Calculated properties

hexagonal Ba2Pt7Zn12 (P-6) / DFT-r2SCAN / average Ba Bader charge: 1.28 e / average Pt Bader charge: -1.10 e / average Zn Bader charge: 0.43 e
trigonal Pt2GaSe3 (P-3m1) / r2SCAN+rVV10 / average Pt Bader charge: -0.11 e / average Ga Bader charge: 0.68 e / average Se Bader charge: -0.15 e